{"formula": "clean Cu(111) surface", "case": "surface Cu atom (bonded to 9 Cu, and to Sn of the adsorbate; level with the adsorbate-free surface's top heavy atom; one of 2 alike) beside intact adsorbed Sn(NMe2)4, coverage 0.67 × 10¹⁴ cm⁻²", "xc": "RPBE ΔSCF on r2SCAN+rVV10 geometries", "remark": "its lab check passed, but had no case like this; partly dissociated, with a bond stretched by over 18%; at best metastable, as a reacted form is lower", "Cu 2p3/2 core-level binding energy relative to E_F (calibrated against one experimental peak) [eV]": 932.78, "XPS chemical shift of Cu 2p3/2 from the substrate component [eV]": -0.03}